Calculated properties

Ag3AsSe3 in R3c was studied in SCAN, where its hole mass (harmonic mean over directions) equals 0.469 m_e.
Within DFT (PBEsol), CdSnSi2O6 in C2/c (+1.2% biaxial strain in the (001) plane) is found to have a volume of 13.1 Å³/atom.
Within DFT (PBEsol), the cadmium silver bismuth oxide Cd2AgBiO4 in Pmc2_1 is found to have a volume of 16.1 Å³/atom.
Within HSE06@PBE, AuSbSSe in R3m (at 3 GPa) is found to have a calculated band gap of 0.95 eV.